| formula | symmetry | system | method | remark | result |
|---|---|---|---|---|---|
| ZnNi5Se8 | F-43m, #216 | - | r²SCAN | - | spin wave stiffness 1600 meV Å²; exchange stiffness 5.4 pJ/m |
| Sc2Fe2Co15 | R-3m, #166 | - | r²SCAN with spin–orbit coupling | - | magnetic anisotropy constant 1.03 MJ/m³; magnetic anisotropy energy 0.087 meV per magnetic atom; magnetic anisotropy field 1.7 T; magnetic hardness parameter 0.75; bound on the energy product 459 kJ/m³ |
| InP(100) covered by MgGeAs2(001) | - | - | r²SCAN+rVV10 | - | work of separation 1.93 J/m²; interface dipole -0.18 eV |
| Ni14GeSi | P4/mmm, #123 | - | r²SCAN with spin–orbit coupling | - | magnetic anisotropy constant -0.21 MJ/m³; magnetic anisotropy energy -0.018 meV per magnetic atom |
| BaCaPtAl | R3m, #160 | - | r²SCAN+rVV10 | - | quadrupole coupling size (Al) 11.2 MHz; highest NQR line (Al) 3.37 MHz |
| Sc4OsCl4 | C2/c, #15 | electron carriers | r²SCAN with spin–orbit coupling | The undoped crystal's own electrons and holes change the coefficient by 10 μV/K or more up to 10¹⁹ per cm³ at 600 K and up to 10²⁰ at 900 K, and the second set's often at heavier doping and lower temperature too. Those values, of which some even have their sign reversed, hang on the gap, and on giving electrons and holes the same relaxation time. r2SCAN usually makes a gap too narrow. HSE06 gives these bands a gap of 1.30 eV; The electrons are so heavy that they may hop rather than move in bands, which the calculation assumes | highest power factor over relaxation time (300 K) 11 ×10¹⁰ W/(m K² s); highest power factor over relaxation time (600 K) 14 ×10¹⁰ W/(m K² s) |
| Ca2SiO4(010)/Bi2SiO5(100) junction | - | - | r²SCAN+rVV10 with HSE06 band edges | this method missed its lab check | conduction offset (film less substrate) 2.07 eV |
| MgPt2B | P6222 | - | r²SCAN | - | field gradient Vzz (Pt) 18.0 ×10²¹ V/m²; field gradient's asymmetry (Pt) 0.79 |
| 4H-SiC | P6_3mc, #186 | neutral carbon vacancy defect (VC), Wyckoff position 2a at (0, 0, 0.19), C-rich limit | r²SCAN | - | formation energy 4.9 eV |
| Co(BF4)F | C2/c, #15 | - | r²SCAN+U | - | rms displacement at 298 K (Co, a) 0.119 Å; rms displacement at 298 K (Co, b) 0.125 Å; rms displacement at 298 K (Co, c) 0.095 Å; rms displacement at 298 K (B, a) 0.116 Å; rms displacement at 298 K (B, b) 0.123 Å; rms displacement at 298 K (B, c) 0.132 Å |
| ordered inverse spinel Mg2TiO4 | - | titanium vacancy defect (VTi) | r²SCAN with HSE06 band edges | - | unpaired electrons (charge +2) 2 |
| Sr3Au2Ga3 | Cmcm, #63 | - | r²SCAN | - | field gradient Vzz (Au) 35.0 ×10²¹ V/m²; field gradient's asymmetry (Au) 0.08; quadrupole coupling size (Au) 464 MHz; highest NQR line (Au) 232 MHz |
| ZrSnO4 | C2/c, #15 | - | r²SCAN | - | electron polaron mass 1.1 m_e |
| RhAs2O6 | C2/m | - | r²SCAN | - | electron density of states mass 2.7 m_e; effective density of conduction states at 300 K 1.1e+20 per cm³; distance to the next conduction band of its spin 0.52 eV; hole mass 4.2 m_e; hole density of states mass 6.1 m_e; effective density of valence states at 300 K 3.8e+20 per cm³ |
| MgCoNi | Imma | - | r²SCAN with spin–orbit coupling | - | orbital moments (spins along a, Co) 0.085 μB; orbital moments (spins along a, Ni) 0.040 μB |
| Y4GaSn | C2/c, #15 | - | r²SCAN | - | Curie temperature 119 K; mean field temperature 229 K; Curie Weiss temperature 227 K |